{"formula": "NiPd3P2", "sg": "#72", "xc": "r²SCAN", "computed energy band gap [eV]": 0.00}
{"formula": "PdTeI6", "sg": "#12", "xc": "r2SCAN+rVV10", "energy above hull (E_hull) [meV per atom]": 79, "atomization energy per atom [eV atom⁻¹]": 2.06, "density ρ [g/cc]": 5.23, "DFT+SOC formation energy [eV atom⁻¹]": -0.095}
{"formula": "AgRhMo2O8", "sg": "P-3m1", "xc": "r²SCAN", "avg. Bader vol. (Ag) [Å3]": 18.5, "avg. Bader vol. (Rh) [Å3]": 11.4, "avg. Bader vol. (Mo) [Å3]": 11.2, "avg. Bader vol. (O) [Å3]": 15.5}
{"formula": "InSbTe3", "sg": "#62", "xc": "r2SCAN+rVV10", "K_0 [GPa]": 18}